Calculated properties

C vacancy with N in place of Si beside it near the interface of SiO2 on the polar faces of 4H-SiC, 3.8 Å inside 4H-SiC from interface 1, SiO<sub>2</sub>/4H-SiC on the (0001) Si face
functional: r2SCAN
remark: one site in one model; the defect moves or rebonds away from this site; includes a wider rearrangement of the stack; not checked against measurements
passivation reaction energy (negative if exothermic) exchanging atoms with N2 molecules and Si (Fermi level at mid-gap of 4H-SiC): -0.53 eV